Relaxed structures from a DFT study of a Ga vacancy near the interface of HfO2 on GaN(0001)

They can include metastable forms and reference structures, such as a clean host or a free molecule. Learned potentials proposed many of the starting structures, and made any amorphous part.

A periodic cell (Ga74H4Hf36N75O73, charge +2, net moment 1 μB), relaxed in r2SCAN:
262
Lattice="11.4785 0 0 -0.4415 11.47 0 0.3635 -0.1144 23.3649" pbc="T T T"
N 6.765 0.508 0.041
N 0.707 1.857 0.129
N 8.984 2.747 0.123
N 5.799 3.524 0.12
N 2.838 3.95 0.137
N 10.301 7.99 0.053
N 1.012 10.4 0.053
N 4.937 6.508 0.25
N 7.044 8.716 0.17
N 4.221 9.459 0.177
N 9.392 11.076 0.237
N 3.725 1.069 0.289
N 8.07 5.73 0.266
N 1.983 7.429 0.292
Ga 0.535 8.619 0.748
Ga 8.859 9.206 0.667
Ga 2.845 10.694 0.719
Ga 8.523 0.974 0.76
Ga 5.449 1.742 0.836
Ga 10.796 3.067 0.778
Ga 7.572 3.905 0.822
Ga 9.896 6.253 0.785
Ga 5.899 10.164 0.812
Ga 0.163 0.135 0.884
Ga 4.477 4.724 0.857
Ga 2.373 2.283 0.986
Ga 6.717 6.966 0.978
Ga 3.702 7.791 1.032
N 8.524 0.865 2.717
N 10.744 3.131 2.74
N 9.845 6.195 2.73
N 0.545 8.522 2.721
N 8.938 9.243 2.673
N 2.781 10.765 2.718
N 0.121 0.086 2.792
N 5.434 1.632 2.771
N 7.629 3.913 2.772
N 4.526 4.682 2.805
N 5.884 10.073 2.771
N 2.342 2.345 2.878
N 6.74 6.957 2.872
N 3.667 7.746 2.916
N 1.453 5.439 3.021
Ga 6.773 0.365 3.411
Ga 3.684 1.052 3.424
Ga 8.966 2.63 3.393
Ga 5.865 3.408 3.426
Ga 11.12 4.904 3.41
Ga 8.086 5.682 3.438
Ga 1.866 7.282 3.429
Ga 10.262 7.996 3.376
Ga 7.194 8.775 3.41
Ga 4.125 9.554 3.439
Ga 1.021 10.279 3.407
Ga 9.373 11.016 3.371
Ga 0.551 1.861 3.458
Ga 2.803 4.129 3.461
Ga 4.973 6.441 3.495
N 10.255 7.955 5.337
N 9.38 10.997 5.328
N 6.755 0.309 5.351
N 3.655 1.054 5.361
N 0.542 1.836 5.387
N 8.959 2.596 5.351
N 5.859 3.37 5.365
N 2.761 4.13 5.401
N 11.137 4.891 5.37
N 8.068 5.663 5.38
N 4.969 6.428 5.417
N 1.86 7.198 5.383
N 7.182 8.726 5.36
N 4.098 9.492 5.379
N 0.995 10.244 5.357
Ga 0.097 0.041 5.994
Ga 8.516 0.804 5.996
Ga 5.426 1.57 5.98
Ga 2.321 2.324 5.992
Ga 10.706 3.11 6.037
Ga 7.633 3.868 5.996
Ga 4.538 4.639 6.017
Ga 1.423 5.405 6.019
Ga 9.827 6.179 6.02
Ga 6.741 6.947 6.024
Ga 3.637 7.707 6.017
Ga 0.526 8.464 6.013
Ga 8.938 9.226 6.016
Ga 5.864 9.994 6.01
Ga 2.761 10.744 6.009
N 11.568 0.026 7.943
N 8.505 0.762 7.948
N 5.421 1.528 7.91
N 2.313 2.303 7.929
N 7.626 3.836 7.941
N 4.528 4.611 7.946
N 2.747 10.713 7.947
N 10.709 3.087 8.003
N 1.414 5.372 7.977
N 9.813 6.144 7.973
N 6.717 6.917 7.975
N 3.614 7.667 7.968
N 0.514 8.423 7.965
N 8.926 9.198 7.971
N 5.843 9.949 7.953
Ga 3.655 1.034 8.537
Ga 5.845 3.308 8.529
Ga 2.764 4.083 8.545
Ga 6.731 0.252 8.582
Ga 0.566 1.786 8.601
Ga 8.928 2.537 8.578
Ga 11.126 4.885 8.641
Ga 8.037 5.63 8.583
Ga 4.942 6.395 8.602
Ga 1.849 7.16 8.603
Ga 10.224 7.923 8.646
Ga 7.164 8.699 8.646
Ga 4.08 9.446 8.596
Ga 0.968 10.217 8.558
Ga 9.384 10.966 8.633
N 5.837 3.266 10.448
N 6.725 0.21 10.523
N 3.669 1.013 10.457
N 8.918 2.489 10.549
N 2.79 4.041 10.478
N 7.999 5.595 10.525
N 4.052 9.422 10.549
N 0.952 10.195 10.489
N 0.587 1.771 10.582
N 4.9 6.368 10.566
N 1.815 7.122 10.582
N 10.2 7.892 10.605
N 7.139 8.684 10.6
N 9.395 10.942 10.596
N 11.122 4.869 10.651
Ga 7.571 3.791 11.035
Ga 5.424 1.504 11.142
Ga 2.399 2.272 11.12
Ga 10.692 3.041 11.07
Ga 4.551 4.537 11.115
Ga 1.49 5.28 11.117
Ga 0.485 8.446 11.116
Ga 2.723 10.72 11.056
Ga 11.596 -0.03 11.235
Ga 8.462 0.673 11.162
Ga 6.691 6.894 11.152
Ga 3.577 7.662 11.187
Ga 9.714 6.13 11.291
Ga 5.79 9.947 11.263
Ga 8.898 9.171 11.353
O 2.481 10.981 12.842
O 5.395 1.241 12.941
O 10.592 2.785 12.926
O 7.5 3.621 12.894
O 4.813 4.17 12.938
O 2.073 5.211 12.934
H 8.867 9.268 12.906
O 2.531 2.327 13.018
O 6.401 6.819 12.992
O 0.617 8.566 12.997
O 0.324 0.007 13.117
O 8.307 0.571 13.096
O 9.214 6.216 13.055
O 3.367 7.82 13.075
O 5.645 9.895 13.122
Hf 0.686 1.856 13.929
Hf 8.813 2.43 13.875
Hf 1.492 6.958 13.884
Hf 3.954 0.733 14.105
Hf 6.443 5.024 14.094
Hf 5.109 7.944 14.161
Hf 3.341 4.264 14.317
Hf 1.223 10.117 14.32
O 4.681 5.963 14.613
Hf 6.892 10.968 14.587
O 11.387 5.898 14.653
O 6.804 8.914 14.94
O 8.824 4.055 15.037
Hf 9.373 6.143 14.991
O 1.464 3.32 15.128
O 3.093 10.347 15.114
O 1.872 0.746 15.162
O 10.448 1.776 15.338
O 4.037 2.411 15.43
O 2.365 5.793 15.417
O 5.592 0.273 15.5
O 1.439 8.187 15.48
O 7.747 1.668 15.556
O 7.369 6.285 15.628
O 5.976 4.009 15.776
O -0.133 10.115 15.802
O 8.544 10.628 15.873
O 4.272 8.262 16.104
O 9.657 7.874 16.198
Hf 0.627 4.815 16.282
Hf 10.651 0.109 16.636
Hf 6.024 2.108 16.628
Hf 7.765 8.665 16.638
O 9.878 5.196 16.795
Hf 4.192 10.261 16.801
Hf 2.508 2.025 16.875
Hf 9.25 3.053 16.899
Hf 2.938 7.018 16.953
O 6.235 10.071 17.098
Hf -0.025 8.505 17.165
O 2.329 4.081 17.293
O 4.491 5.658 17.296
Hf 6.501 5.361 17.447
O 0.658 6.451 17.473
O 3.502 0.293 17.648
O 7.423 3.359 17.622
O 11.229 3.547 17.589
O 0.881 1.232 17.709
O 6.754 7.411 17.938
O 1.965 8.759 17.91
O 9.757 1.359 18.006
O 10.608 10.153 18.147
O 6.051 0.819 18.319
O 4.073 2.591 18.31
O 8.176 9.423 18.638
Hf 10.277 5.552 18.748
O 8.299 5.719 18.789
O 4.4 9.625 18.797
Hf 3.547 4.566 18.872
O 2.994 6.61 19.012
O 10.397 7.576 19.05
Hf 6.364 10.416 19.108
Hf 11.435 2.301 19.235
O 5.64 4.681 19.288
Hf 4.279 0.886 19.549
O 9.883 3.656 19.564
O 1.659 3.603 19.699
Hf 7.838 7.485 19.719
Hf 2.885 8.637 19.699
Hf 9.635 10.381 19.881
O 8.326 0.042 20.34
O 11.327 0.527 20.339
O 6.367 8.799 20.414
O 2.463 10.508 20.36
O 5.256 11.345 20.695
O 5.381 2.331 20.82
O 1.319 7.516 20.883
O 2.692 1.45 20.973
O 10.04 5.834 20.976
O 9.015 8.679 20.977
O 11.286 9.693 20.984
O 3.59 4.657 21.058
O 7.784 3.245 21.213
Hf 6.018 4.234 21.17
O 6.82 6.346 21.206
Hf 10.797 7.729 21.245
O 11.427 2.855 21.343
O 3.912 7.692 21.286
Hf 7.042 1.18 21.396
Hf 1.024 11.233 21.436
Hf 9.76 3.881 21.6
Hf 1.941 3.189 21.662
Hf 2.546 6.305 21.84
Hf 5.764 7.973 22.091
O 0.979 5.075 22.532
H 4.05 1.071 22.641
H 8.254 5.836 22.644
H 9.786 11.023 22.585
N 11.248 4.716 23.25

A periodic cell (Ga74H4Hf36N75O73, net moment 1 μB), relaxed in r2SCAN:
262
Lattice="11.4785 0 0 -0.4415 11.47 0 0.3635 -0.1144 23.3649" pbc="T T T"
N 6.76 0.529 0.037
N 0.694 1.879 0.126
N 8.971 2.768 0.126
N 5.781 3.554 0.123
N 2.682 4.089 0.106
N 10.304 8 0.057
N 1.007 10.415 0.053
N 7.043 8.728 0.184
N 4.215 9.487 0.175
N 9.387 11.091 0.237
N 3.696 1.115 0.308
N 8.046 5.755 0.285
N 4.896 6.528 0.263
N 1.933 7.346 0.458
Ga 10.797 3.105 0.745
Ga 0.57 8.601 0.747
Ga 8.863 9.21 0.656
Ga 2.833 10.731 0.71
Ga 8.52 0.996 0.752
Ga 5.43 1.772 0.819
Ga 7.549 3.926 0.811
Ga 4.365 4.713 0.805
Ga 9.89 6.262 0.775
Ga 5.896 10.182 0.8
Ga 0.172 0.158 0.87
Ga 2.356 2.42 0.959
Ga 6.687 6.976 0.978
Ga 3.638 7.822 1.043
N 8.52 0.883 2.715
N 10.737 3.157 2.724
N 9.838 6.213 2.728
N 0.525 8.561 2.745
N 8.931 9.261 2.675
N 2.775 10.785 2.721
N 0.115 0.111 2.788
N 5.43 1.649 2.765
N 7.62 3.93 2.771
N 4.508 4.695 2.785
N 5.879 10.094 2.769
N 2.339 2.373 2.869
N 6.73 6.972 2.877
N 3.672 7.777 2.937
N 1.443 5.456 3.03
Ga 6.767 0.386 3.399
Ga 3.672 1.079 3.401
Ga 0.55 1.888 3.434
Ga 8.963 2.653 3.374
Ga 5.848 3.432 3.405
Ga 2.785 4.16 3.447
Ga 11.124 4.926 3.395
Ga 8.081 5.699 3.426
Ga 1.853 7.292 3.378
Ga 10.257 8.016 3.37
Ga 7.186 8.791 3.397
Ga 4.12 9.576 3.437
Ga 1.013 10.302 3.403
Ga 9.372 11.033 3.358
Ga 4.958 6.45 3.475
N 6.753 0.324 5.348
N 8.957 2.61 5.345
N 10.248 7.968 5.342
N 9.377 11.011 5.326
N 3.652 1.07 5.352
N 0.538 1.853 5.377
N 5.855 3.383 5.357
N 2.76 4.143 5.403
N 11.13 4.905 5.369
N 8.065 5.677 5.377
N 4.966 6.438 5.412
N 1.857 7.216 5.372
N 7.178 8.74 5.359
N 4.097 9.512 5.385
N 0.992 10.265 5.363
Ga 0.094 0.059 5.985
Ga 8.514 0.819 5.986
Ga 5.422 1.584 5.968
Ga 2.318 2.341 5.978
Ga 10.705 3.126 6.025
Ga 7.628 3.88 5.983
Ga 4.533 4.651 6.006
Ga 1.421 5.425 5.999
Ga 9.824 6.19 6.013
Ga 6.735 6.958 6.013
Ga 3.629 7.719 5.998
Ga 0.528 8.476 5.998
Ga 8.935 9.239 6.01
Ga 5.862 10.009 6.005
Ga 2.759 10.762 6.002
N 11.566 0.035 7.942
N 8.503 0.771 7.944
N 5.421 1.535 7.906
N 2.312 2.309 7.924
N 7.627 3.843 7.936
N 4.531 4.619 7.942
N 2.747 10.721 7.945
N 10.708 3.095 8
N 1.414 5.379 7.971
N 9.812 6.151 7.974
N 6.718 6.925 7.973
N 3.616 7.675 7.962
N 0.514 8.432 7.961
N 8.926 9.208 7.972
N 5.844 9.958 7.954
Ga 3.654 1.042 8.531
Ga 5.846 3.316 8.524
Ga 2.765 4.09 8.533
Ga 6.731 0.26 8.582
Ga 0.565 1.796 8.596
Ga 8.929 2.544 8.574
Ga 11.129 4.892 8.637
Ga 8.037 5.636 8.579
Ga 4.943 6.402 8.596
Ga 1.851 7.167 8.594
Ga 10.226 7.93 8.641
Ga 7.164 8.705 8.645
Ga 4.081 9.453 8.592
Ga 0.967 10.224 8.552
Ga 9.382 10.976 8.632
N 5.841 3.267 10.444
N 6.728 0.212 10.528
N 3.669 1.014 10.452
N 8.921 2.487 10.544
N 2.797 4.04 10.469
N 8.004 5.593 10.524
N 4.056 9.426 10.548
N 0.955 10.197 10.486
N 0.587 1.774 10.579
N 4.906 6.37 10.562
N 1.821 7.123 10.577
N 10.204 7.893 10.603
N 7.141 8.685 10.601
N 9.394 10.947 10.598
N 11.127 4.869 10.654
Ga 7.576 3.788 11.039
Ga 5.422 1.507 11.143
Ga 2.401 2.273 11.118
Ga 10.691 3.041 11.077
Ga 4.557 4.539 11.118
Ga 1.5 5.279 11.114
Ga 0.491 8.446 11.115
Ga 2.727 10.722 11.061
Ga 11.599 -0.028 11.234
Ga 8.461 0.676 11.181
Ga 6.697 6.892 11.155
Ga 3.584 7.664 11.187
Ga 9.718 6.13 11.297
Ga 5.793 9.949 11.277
Ga 8.902 9.172 11.351
O 5.381 1.237 12.936
O 10.588 2.77 12.931
O 7.512 3.601 12.892
O 4.835 4.165 12.934
O 2.101 5.202 12.921
H 8.882 9.262 12.903
O 2.499 10.959 12.85
O 2.531 2.313 13.007
O 6.425 6.804 12.993
O 0.629 8.554 12.992
O 0.333 -0.003 13.111
O 8.304 0.564 13.116
O 9.221 6.21 13.062
O 3.387 7.809 13.072
O 5.655 9.877 13.134
Hf 0.693 1.843 13.931
Hf 8.815 2.416 13.91
Hf 1.507 6.941 13.878
Hf 3.967 0.711 14.126
Hf 6.477 5.008 14.111
Hf 5.134 7.938 14.164
Hf 3.371 4.251 14.323
Hf 1.238 10.099 14.334
O 11.401 5.883 14.63
O 4.712 5.951 14.612
Hf 6.92 10.949 14.649
O 8.778 4.063 15.047
Hf 9.393 6.141 15.005
O 6.832 8.894 14.951
O 1.484 3.312 15.102
O 3.098 10.336 15.139
O 1.886 0.736 15.155
O 10.455 1.776 15.343
O 4.04 2.396 15.429
O 2.387 5.774 15.396
O 5.6 0.26 15.52
O 1.462 8.178 15.464
O 7.756 1.649 15.584
O 7.385 6.304 15.655
O 5.983 3.988 15.773
O -0.113 10.109 15.811
O 8.56 10.612 15.892
O 4.296 8.251 16.09
O 9.668 7.85 16.228
Hf 0.648 4.785 16.27
Hf 10.664 0.093 16.661
Hf 6.013 2.089 16.672
Hf 7.746 8.584 16.683
O 9.939 5.168 16.766
Hf 4.192 10.23 16.843
Hf 2.522 2.005 16.892
Hf 9.26 3.045 16.932
Hf 2.952 7.004 16.941
O 6.246 10.041 17.099
Hf 0.017 8.492 17.192
O 2.339 4.051 17.289
O 4.489 5.625 17.279
O 0.707 6.435 17.417
Hf 6.487 5.347 17.461
O 7.423 3.345 17.636
O 11.263 3.515 17.58
O 3.505 0.277 17.667
O 0.887 1.204 17.704
O 1.994 8.746 17.909
O 9.758 1.356 18.008
O 6.693 7.387 17.991
O 10.603 10.135 18.149
O 6.058 0.776 18.326
O 4.111 2.575 18.29
Hf 10.313 5.568 18.729
O 8.348 5.772 18.687
O 8.181 9.36 18.65
O 4.408 9.566 18.815
Hf 3.545 4.556 18.898
O 2.99 6.589 18.96
O 10.61 7.572 19.049
Hf 6.361 10.36 19.128
Hf 11.457 2.296 19.254
O 5.659 4.667 19.281
O 9.892 3.673 19.52
Hf 4.272 0.861 19.586
O 1.671 3.58 19.701
Hf 7.81 7.415 19.809
Hf 2.871 8.532 19.762
Hf 9.642 10.324 19.895
O 8.336 -0.003 20.347
O 11.34 0.483 20.312
O 2.484 10.469 20.363
O 6.386 8.779 20.459
O 5.263 11.316 20.699
O 5.376 2.291 20.813
O 9.885 5.873 20.912
O 2.676 1.446 20.967
O 3.666 4.632 21.044
O 1.402 7.492 20.987
O 9.054 8.604 20.955
O 11.29 9.654 21.002
O 7.76 3.223 21.206
Hf 5.933 4.223 21.197
O 6.784 6.3 21.227
O 11.378 2.81 21.327
O 3.936 7.599 21.273
Hf 10.876 7.666 21.259
Hf 7.054 1.171 21.384
Hf 1.04 11.209 21.424
Hf 9.73 3.882 21.572
Hf 1.926 3.217 21.713
Hf 2.566 6.248 22.148
Hf 5.697 7.983 22.13
O 0.775 5.137 22.246
H 9.788 11.045 22.586
H 4.017 1.123 22.661
H 8.244 5.845 22.659
N 11.167 4.732 23.161

A periodic cell (Ga74H4Hf36N75O73, charge +1, net moment 2 μB), relaxed in r2SCAN:
262
Lattice="11.4785 0 0 -0.4415 11.47 0 0.3635 -0.1144 23.3649" pbc="T T T"
N 6.762 0.521 0.036
N 1.013 10.402 0.049
N 0.702 1.884 0.128
N 8.969 2.754 0.121
N 5.785 3.546 0.125
N 2.803 4.018 0.143
N 10.31 7.994 0.055
N 7.054 8.731 0.177
N 4.222 9.471 0.176
N 9.394 11.088 0.234
N 3.719 1.091 0.289
N 8.063 5.746 0.278
N 4.926 6.529 0.268
N 1.944 7.303 0.436
Ga 0.582 8.577 0.748
Ga 8.873 9.21 0.663
Ga 2.84 10.706 0.711
Ga 8.521 0.983 0.756
Ga 5.446 1.758 0.829
Ga 10.783 3.086 0.767
Ga 7.566 3.921 0.818
Ga 9.907 6.255 0.775
Ga 5.9 10.173 0.808
Ga 0.173 0.145 0.871
Ga 4.467 4.748 0.869
Ga 2.372 2.318 0.972
Ga 6.715 6.986 0.981
Ga 3.645 7.803 1.037
N 8.525 0.879 2.716
N 10.741 3.151 2.734
N 9.846 6.21 2.727
N 0.538 8.552 2.739
N 8.94 9.26 2.675
N 2.781 10.784 2.717
N 0.122 0.107 2.786
N 5.435 1.649 2.768
N 7.627 3.927 2.772
N 4.526 4.7 2.814
N 5.885 10.09 2.771
N 2.345 2.369 2.869
N 6.743 6.973 2.877
N 3.676 7.772 2.931
N 1.452 5.458 3.025
Ga 6.774 0.381 3.406
Ga 3.682 1.07 3.415
Ga 0.552 1.881 3.445
Ga 8.967 2.647 3.386
Ga 5.865 3.425 3.424
Ga 11.127 4.924 3.402
Ga 8.09 5.697 3.433
Ga 1.863 7.293 3.4
Ga 10.266 8.013 3.372
Ga 7.196 8.791 3.405
Ga 4.126 9.572 3.439
Ga 1.019 10.297 3.404
Ga 9.378 11.031 3.364
Ga 2.796 4.155 3.458
Ga 4.973 6.465 3.494
N 8.96 2.609 5.349
N 10.254 7.968 5.34
N 9.382 11.011 5.326
N 6.757 0.323 5.35
N 3.656 1.069 5.357
N 0.543 1.852 5.38
N 5.861 3.382 5.366
N 2.763 4.143 5.403
N 11.137 4.904 5.369
N 8.07 5.675 5.379
N 4.972 6.441 5.421
N 1.863 7.216 5.379
N 7.183 8.74 5.361
N 4.1 9.511 5.384
N 0.996 10.263 5.361
Ga 0.099 0.057 5.99
Ga 8.518 0.817 5.992
Ga 5.427 1.582 5.976
Ga 2.322 2.34 5.987
Ga 10.709 3.125 6.031
Ga 7.635 3.88 5.992
Ga 4.538 4.652 6.013
Ga 1.425 5.425 6.008
Ga 9.829 6.191 6.017
Ga 6.743 6.959 6.021
Ga 3.634 7.721 6.009
Ga 0.531 8.476 6.004
Ga 8.94 9.238 6.013
Ga 5.866 10.008 6.009
Ga 2.762 10.759 6.006
N 11.568 0.036 7.943
N 8.505 0.771 7.947
N 5.422 1.536 7.909
N 2.314 2.311 7.927
N 7.629 3.844 7.94
N 4.531 4.62 7.945
N 2.749 10.722 7.947
N 10.71 3.096 8.001
N 1.416 5.38 7.974
N 9.815 6.152 7.974
N 6.72 6.926 7.976
N 3.617 7.676 7.967
N 0.515 8.432 7.963
N 8.928 9.208 7.972
N 5.845 9.958 7.955
Ga 3.656 1.043 8.536
Ga 5.848 3.317 8.527
Ga 2.766 4.091 8.538
Ga 6.733 0.261 8.583
Ga 0.567 1.796 8.599
Ga 8.931 2.545 8.577
Ga 11.129 4.893 8.639
Ga 8.04 5.637 8.583
Ga 4.945 6.404 8.599
Ga 1.851 7.169 8.597
Ga 10.226 7.931 8.644
Ga 7.166 8.707 8.647
Ga 4.082 9.455 8.595
Ga 0.969 10.225 8.555
Ga 9.384 10.975 8.632
N 5.84 3.27 10.447
N 6.726 0.214 10.527
N 3.67 1.017 10.455
N 8.92 2.491 10.547
N 2.795 4.043 10.472
N 8.002 5.597 10.526
N 4.055 9.427 10.549
N 0.954 10.199 10.486
N 0.588 1.776 10.581
N 4.904 6.372 10.564
N 1.818 7.125 10.578
N 10.202 7.896 10.604
N 7.141 8.688 10.602
N 9.395 10.947 10.597
N 11.125 4.872 10.653
Ga 7.574 3.792 11.037
Ga 5.424 1.509 11.145
Ga 2.401 2.276 11.12
Ga 10.692 3.044 11.074
Ga 4.555 4.541 11.115
Ga 1.496 5.282 11.113
Ga 0.488 8.449 11.114
Ga 2.725 10.724 11.058
Ga 11.598 -0.027 11.233
Ga 8.462 0.677 11.172
Ga 6.694 6.896 11.155
Ga 3.58 7.665 11.185
Ga 9.716 6.133 11.296
Ga 5.792 9.951 11.27
Ga 8.9 9.174 11.353
O 2.49 10.968 12.845
O 5.385 1.242 12.94
O 10.588 2.779 12.929
O 7.506 3.61 12.893
O 4.825 4.168 12.935
O 2.085 5.204 12.924
H 8.874 9.269 12.906
O 2.532 2.321 13.013
O 6.411 6.811 12.993
O 0.621 8.558 12.993
O 0.328 -0.001 13.112
O 8.301 0.567 13.108
O 9.213 6.216 13.06
O 3.373 7.813 13.072
O 5.648 9.888 13.128
Hf 0.687 1.845 13.927
Hf 8.814 2.42 13.893
Hf 1.494 6.945 13.877
Hf 3.959 0.719 14.117
Hf 6.458 5.015 14.101
Hf 5.115 7.937 14.162
Hf 3.353 4.253 14.317
Hf 1.23 10.104 14.325
O 11.389 5.885 14.637
O 4.695 5.955 14.612
Hf 6.9 10.953 14.617
O 6.811 8.898 14.943
O 8.796 4.058 15.043
Hf 9.381 6.141 15
O 1.476 3.309 15.115
O 3.094 10.336 15.125
O 1.881 0.738 15.154
O 10.447 1.767 15.332
O 4.036 2.401 15.433
O 2.371 5.776 15.399
O 5.593 0.264 15.511
O 1.449 8.177 15.469
O 7.75 1.661 15.577
O 7.374 6.296 15.649
O 5.978 3.996 15.771
O -0.125 10.107 15.802
O 8.543 10.609 15.879
O 4.28 8.25 16.096
O 9.657 7.858 16.217
Hf 0.633 4.792 16.271
Hf 10.647 0.091 16.638
Hf 6.013 2.096 16.649
Hf 7.745 8.611 16.659
O 9.906 5.179 16.783
Hf 4.185 10.237 16.823
Hf 2.508 2.013 16.884
Hf 9.243 3.05 16.916
Hf 2.938 7.003 16.941
O 6.233 10.052 17.096
Hf -0.004 8.494 17.181
O 2.331 4.065 17.29
O 4.482 5.629 17.286
O 0.683 6.435 17.435
Hf 6.482 5.352 17.453
O 7.412 3.357 17.636
O 11.244 3.508 17.559
O 3.501 0.283 17.658
O 0.876 1.2 17.693
O 1.979 8.746 17.907
O 9.747 1.35 18.002
O 6.7 7.397 17.967
O 10.593 10.139 18.14
O 6.053 0.797 18.325
O 4.087 2.582 18.303
O 8.167 9.38 18.643
Hf 10.296 5.57 18.737
O 8.324 5.759 18.739
O 4.401 9.586 18.806
Hf 3.534 4.559 18.89
O 2.98 6.59 18.974
O 10.541 7.581 19.045
Hf 6.355 10.384 19.114
Hf 11.419 2.274 19.221
O 5.633 4.681 19.294
O 9.88 3.664 19.522
Hf 4.272 0.872 19.564
O 1.65 3.555 19.677
Hf 2.88 8.564 19.731
Hf 7.794 7.451 19.769
Hf 9.633 10.34 19.882
O 8.328 0.012 20.341
O 11.333 0.488 20.311
O 6.366 8.797 20.447
O 2.47 10.471 20.355
O 5.254 11.329 20.696
O 5.376 2.31 20.821
O 9.988 5.84 20.937
O 2.686 1.432 20.975
O 1.368 7.505 20.966
O 9.029 8.622 20.956
O 11.277 9.668 20.993
O 3.595 4.619 21.075
O 7.765 3.235 21.207
Hf 5.976 4.227 21.186
O 6.797 6.321 21.221
O 11.384 2.803 21.314
O 3.937 7.629 21.266
Hf 10.837 7.696 21.253
Hf 7.046 1.169 21.386
Hf 1.033 11.204 21.422
Hf 1.901 3.194 21.649
Hf 9.743 3.875 21.574
Hf 2.554 6.297 22.047
Hf 5.721 7.986 22.124
O 0.897 5.034 22.387
H 4.043 1.089 22.64
H 9.789 11.039 22.582
H 8.252 5.842 22.653
N 11.19 4.704 23.191
